DFT results

compound, symmetry, system, functional, remark, result
molecule of O2 occupying an interstice of an amorphous InGaZnO4 network quenched at 270 kelvin per picosecond, -, "site next to a void, relaxing at q = 0 to triplet O2 with no O–metal bonds", HISS, "a learned potential made the glass; not checked against measurements, and a related check on crystals missed; one site in one model", transition level (0/2-) below Ec 0.67 eV; acceptor level (0/1-) below Ec 0.74 eV; double acceptor level (1-/2-) below Ec 0.59 eV
gaseous IrCl4, -, name: iridium tetrachloride, binary-encounter-Bethe (BEB) theory on Hartree-Fock orbitals with an ωB97M-V threshold, not checked against measurements; Hartree-Fock's electronic state may differ from DFT's, total electron-impact ionization cross section Q_ion(100 eV) 15.3 Å²; total electron-impact ionization cross section Q_ion(200 eV) 12.2 Å²; total electron-impact ionization cross section Q_ion(500 eV) 7.16 Å²; total electron-impact ionization cross section Q_ion(1000 eV) 4.34 Å²
Mo(110) surface with a 1/2 ML (2×1) oxygen overlayer in threefold sites, -, "surface Mo atom (bonded to H, O and 10 Mo; 1.2 Å below the adsorbate-free surface's top heavy atom; one of 2 alike) beside reacted SiHMe3 (split into C3H9Si (on O) and H (on Mo)), adsorbate coverage of 0.89 per nm²", r²SCAN on r²SCAN+rVV10 geometries, other products may be lower, "Q_Bader of Mo (ground state) 0.33 e; Mo Bader charge (core-hole state, incl. hole charge) -0.11 e; range of initial-state Mo 3d5/2 core-level shifts among like atoms (max − min) 0.19 eV"
the gas-phase dissociative electron attachment e⁻ + Mo(NtBu)2H → Mo(NtBu)H + NtBu⁻, -, -, r²SCAN-D4//ωB97X-D3(BJ), not checked against measurements; the double hybrid and the other functionals disagree, thermochemical onset at 0 K 4.48 eV
hydrogen-passivated silicon (111) surface, -, "reaction SiHCl3(g) + H* → SiHCl2* + HCl(g) (exchange with a surface group; the two bonds swap partners) at a surface Si atom, in-plane supercell area of 1.15 nm²", transition-state theory on RPBE//r²SCAN+rVV10, not checked against measurements, common logarithm of the reaction rate in s⁻¹ per open site under 1 Torr of reactant gas at 400 °C -19.0; common logarithm of the reaction rate in s⁻¹ per open site under 1 Torr of reactant gas at 600 °C -14.2; common logarithm of the reaction rate in s⁻¹ per open site under 1 Torr of reactant gas at 800 °C -11.1; common logarithm of the reaction rate in s⁻¹ per open site under 1 Torr of reactant gas at 1000 °C -9.0
"strontium- and germanium-codoped wurtzite GaN, with 12.5% and 12.5% of cation sites occupied, respectively", -, "zero pressure, one Ga36Sr6Ge6N48 SQS", r²SCAN, not checked against measurements, "static dielectric tensor component ε11 = ε22 at constant strain (3 ∥ c) 11.20; static dielectric constant parallel to c at constant strain, ε∥^S 11.96"
gaseous Si(SiH3)2, -, name: bis(silyl)silicon, binary-encounter-Bethe (BEB) theory on Hartree-Fock orbitals with an ωB97M-V threshold, not checked against measurements, "kiz (Maxwellian, Te = 2 eV) 7.3e-16 m³/s; kiz (Maxwellian, Te = 3 eV) 4.8e-15 m³/s; kiz (Maxwellian, Te = 5 eV) 2.6e-14 m³/s; kiz (Maxwellian, Te = 10 eV) 1.1e-13 m³/s"
"calcium and zirconium co-doped GaN, hexagonal BN-like polymorph with planarity enforced, 12.5% and 12.5% of cation sites respectively", -, "zero pressure, one Ga36Ca6Zr6N48 SQS", r²SCAN+rVV10, -, N effective coordination number 3.6; average bond length of N 2.010 Å
the reaction CH2NH* → CHNH* + H* on Hf/N-terminated HfN(100), -, -, rev-vdW-DF2, this method missed its lab check; the program warned about an electronic state, "activation energy from the adsorbed reactant 0.68 eV; Ea,app (from the gas-phase reactant) -1.30 eV"
reaction CH2C(O)CHCCHCH* + O* → CH2C(O)CHCCHC* + OH* on the Rh(111) surface, -, -, rev-vdW-DF2, not checked against measurements, reaction energy with each species adsorbed separately 0.32 eV
the reaction Al(CH3)2Cl* → Al(CH3)2* + Cl* on W(110), -, -, harmonic transition-state theory on RPBE//rev-vdW-DF2, it probably has a faster way to split, log10 of the forward rate coefficient in s⁻¹ at 200 °C 11.9; log10 of the forward rate coefficient in s⁻¹ at 300 °C 12.0; log10 of the forward rate coefficient in s⁻¹ at 400 °C 12.1; log10 of the reverse reaction rate per site in s⁻¹ at unit coverages and 300 °C 9.1; log10 of the probability of reaction per surface impingement from the gas at 300 °C 0.0
3-atom Ru cluster on a single sheet of h-BN, -, lowest-energy structure lying parallel to the surface, r²SCAN+rVV10, -, "shortest Ru-Ru internuclear distance in the cluster 2.46 Å; nearest-neighbor distance to a surface N atom 2.36 Å; cluster charge by Bader (QTAIM) partitioning 0.30 e; Hirshfeld-partitioned net spin moment on the supported cluster 7.8 μ_B; cluster–support adhesion energy, E_adh (gas-phase cluster fixed in the adsorbed geometry as reference, positive for binding) 1.09 eV"
isolated system of one neutral carbon atom and one neutral vanadium atom, -, "spin treatment: unrestricted, state: lowest found", scalar-relativistic LDA, unlike r2SCAN's, excess of α over β electrons at an interatomic distance of 0.5 Å 1; excess of α over β electrons at an interatomic distance of 0.9 Å 1
alpha-quartz silicon dioxide, -, "P atom occupying an O lattice site, spin magnetic moments of 0 and 1 μB in charge states +5 and +4, respectively", r²SCAN, "it has rearranged away from the named sites; an unsure charge correction; one vibration describes it poorly; such barriers missed their lab check, and real ones can be far lower", "activation barrier for capture of an electron at charge +5, Marcus model 2.09 eV; hole capture barrier Eb (classical, CCD, initial charge state q = +4) 0.56 eV; Marcus activation energy for hole capture by the defect in charge state +4 0.52 eV"
"H-covered Si(001)-(2×1) with rebonded SB step edges, apart from the reacting sites", -, "reaction CH3* + H* → CH4(g) (recombinative desorption) at the two atoms of the upper terrace's last dimer (Ge-CH3 and Ge-H), A = 4.73 nm² per surface cell", transition-state theory on rev-vdW-DF2//r²SCAN+rVV10, r2SCAN+rVV10 missed its lab check on barriers, log10 of k in 1/s for the activated step at a temperature of 400 °C -2.1; log10 of k in 1/s for the activated step at a temperature of 600 °C 1.5; log10 of k in 1/s for the activated step at a temperature of 800 °C 3.8; log10 of k in 1/s for the activated step at a temperature of 1000 °C 5.3
polar orthorhombic (Pca21) HfO2 with Y on 6.25% of the cation sites and compensating vacancies on 1.56% of the O sites, -, "(001) film at -3% biaxial strain, one quasi-random Hf30Y2O63 cell, single domain, axis 1 the long one and 3 along the polarization as counted from fluorite", DFT-LDA, not checked against measurements, e31 piezoelectric coefficient -0.30 C/m2; e32 piezoelectric coefficient -1.57 C/m2; e15 piezoelectric coefficient 0.14 C/m2; e24 piezoelectric coefficient 0.90 C/m2
GaAs (F-43m) with Cd on 3.12% of the Ga sites (6.9×10²⁰ cm⁻³), -, "periodic array of neutral dopants, at the undoped r2SCAN lattice", r²SCAN, -, average linear lattice strain if the cell were allowed to relax 0.212 %; relative change in lattice parameter per unit dopant concentration 3.09 Å^3
amorphous Ta3N5, -, "one H2O molecule, at one cell's lowest site, centred 2.05 Å from the nearest atom of the undisturbed glass, closest contact H to N 1.62 Å", rev-vdW-DF2 on r²SCAN+rVV10 geometries, "not checked against measurements; a learned potential made the glass; bonds of the glass change; for the intact gas, which may also react with the glass", "E_sol (vs. free gas, < 0 if bound) -0.52 eV"
reaction MoH2Cp2(g) + Si2Cl6(g) + 3 H2(g) → MoSi2(s) + 2 CpH(g) + 6 HCl(g), -, -, r²SCAN+rVV10//rev-vdW-DF2, "this method missed its lab check, putting depositions too far uphill", electronic contribution to the reaction energy 3.43 eV; Gibbs free energy of reaction at 200 °C and 1 bar partial pressure of each gas 1.22 eV; Gibbs free energy of reaction at 300 °C and 1 bar partial pressure of each gas 0.75 eV; Gibbs free energy of reaction at 400 °C and 1 bar partial pressure of each gas 0.30 eV
β-gallia, C2/m, "F–vacancy defect pair (F(O)–V(Ga)), charge -1, spin 1/2, on the Ga site with 4 O at a mean 1.84 Å and the O site with 3 Ga at a mean 1.91 Å, about Cs symmetry, nucleus: Ga with 6 O at 1.96 to 2.04 Å, part of the defect, 3.71 Å from the atom with the most spin", PBEsol on HSE06 geometries, the isotropic part lacks core polarization, Fermi contact term for ⁶⁹Ga -13.2 MHz; axial hyperfine coupling constant b of ⁶⁹Ga (with A∥ = a + 2b) 0.33 MHz
reactant-complex minimum on the gas-phase potential energy surface for the oxidative addition Ni(PF3)3 + SiH2Cl2 → NiH(SiHCl2)(PF3)3, -, spin singlet, PW6B95-D3(BJ)//ωB97X-D3(BJ) (ωB97X-V for some structures), not checked against measurements, relative enthalpy ΔH at 298 K (isolated reactants taken as zero) -42.3 kJ mol⁻¹
gas-phase dissociative electron attachment e⁻ + BMe(NMe2) → BMe + NMe2⁻, -, -, PBE0-D3(BJ)//ωB97X-D3(BJ), not checked against measurements, thermochemical onset at 0 K 3.93 eV
beta-Si3N4, P63/m, "Mg on Si's site next to O on N's site, in its lowest form at each charge", r²SCAN, the supercell may bias an open shell's anisotropy; not checked against measurements, "strain derivative of the defect formation energy, dE_f/dε, for biaxial tension in the (001) plane, q = +1, EF at the VBM -231 meV/%; rate of change of the formation energy with uniaxial-stress tensile strain along [100], q = +1, Fermi energy at the valence band edge, lowest value over orientations -84 meV/%; maximum strain derivative of the defect formation energy over orientations, uniaxial tension along [100], charge state +1, Fermi level at the VBM -49 meV/%"
a-HfO2 (6.7 OH/nm²), -, "methoxo(methyl)bis(methylcyclopentadienyl)hafnium adsorbed on a full inhibitor layer of (dimethylamino)trimethylsilane (bound by SiMe3(NMe2) + H* → SiC3H9* + C2H7N; 2.5 per nm²), 1.19 nm² supercell, gas pressure 10 Pa", transition-state theory on r²SCAN+rVV10, not checked against measurements; one patch of a glass that a learned potential made; with estimated vibrations, "log10 of the equilibrium fractional coverage of the molecular (non-dissociated) precursor state at 250 °C, ignoring its reactions -7.8"
Cu in place of one Co atom 3.8 Å below the Si-terminated CoSi2(111) surface, -, -, BEEF-vdW on rescaled rev-vdW-DF2 geometries, the same calculation in rev-vdW-DF2 missed its lab check on pure metals; the thin clean slab is slightly more stable with its upper planes slid, "ΔE for host + Cu(s) → host with Cu replacing one Co + Co(s, ferromagnetic) 1.45 eV"
gaseous MoF2Cl⁺, -, "triplet, cation of: chlorodifluoromolybdenum", ωB97M-V//ωB97X-D3(BJ), "the singlet is spin-contaminated, so the true gap is probably about twice this", singlet–triplet electronic energy gap (ES − ET) 0.28 eV
an intermediate of the gas-phase ligand exchange TaCl5 + AlH3 → TaHCl4 + AlH2Cl, -, "singlet, with both the old and the new bonds", ωB97X-D3(BJ), -, aluminum–chlorine distance for the bond that the reaction forms 2.25 Å; Mayer bond order of the new Al–Cl bond made by the reaction 0.69
polar Pca2₁ phase of HfO2 with 6.25 cat.% Al and compensating vacancies on 1.56% of O sites, -, "single-domain (001) epitaxial film at 0% in-plane biaxial strain, single Hf30Al2O63 SQS, 1 ∥ long axis, 3 ∥ polarization defined relative to the fluorite phase", r²SCAN+rVV10, not checked against measurements, stiffness tensor element c11 339 GPa; stiffness tensor element c22 399 GPa; stiffness tensor element c33 408 GPa; stiffness tensor element c23 133 GPa; stiffness tensor element c13 99 GPa; stiffness tensor element c12 131 GPa
α-AlF3(01-12) (CN = 5 site), -, "reaction Al* + F* + NH3(g) → Al(NH2)* + HF(g) at a top Al atom (originally bonded to 5 F), surface area of 1.92 nm² per cell", r²SCAN+rVV10, not checked against measurements, ligand-uptake reaction energy 0.50 eV
O(2×2)/Ru(0001) surface with hcp-site O at 1/4 ML coverage, -, "surface Ru atom (bonded to 9 Ru, and to C of the adsorbate; 1.2 Å below the adsorbate-free surface's top heavy atom) beside intact adsorbed hexafluorobutadiene, adsorbate coverage of 0.99 per nm²", r²SCAN ΔSCF on r²SCAN+rVV10 geometries, "its lab check passed, but had no case like this; at best metastable, as a reacted form is lower; a bond of the surface opens", Ru 3d5/2 core-level binding energy relative to EF (calibrated against one experimental peak) 279.59 eV; Ru 3d5/2 BE shift from the substrate signal -0.40 eV; initial-state contribution to the Ru 3d5/2 core-level shift relative to the substrate peak -0.43 eV; relaxation contribution to the Ru 3d5/2 chemical shift with respect to the substrate peak 0.03 eV
rhombohedral yttrium oxide fluoride, R-3m, "Ga atom occupying an Y lattice site, μi = μi(pure element) for every species", HSE, a hybrid suits this metal reservoir poorly; not checked against measurements, formation energy (EF = Eg/2) 5.72 eV; lowest-formation-energy charge state at midgap 0.00 e; defect formation energy of the 0 charge state for EF at the valence band edge 5.72 eV; defect formation energy of the -2 charge state for EF at the valence band edge 15.77 eV
polar Pca2₁ phase of ZrO2 with 6.25 cat.% Y and compensating vacancies on 1.56% of O sites, -, "(001) film, -3% biaxial strain, one Zr30Y2O63 SQS", r²SCAN+rVV10, -, average transverse effective charge Z*T of Y 4.03 e; average transverse effective charge Z*T of Zr 5.35 e; average transverse effective charge Z*T of O -2.68 e